DFT results

Crystal  Space group  Case  Functional  Remark  Surface energy γ [J m⁻²]
ScIrGa(10-10) slab  P-62m, No. 189  film thickness 6.1 Å  HSE06  doubtful: it includes the strain energy of another functional's geometry  1.7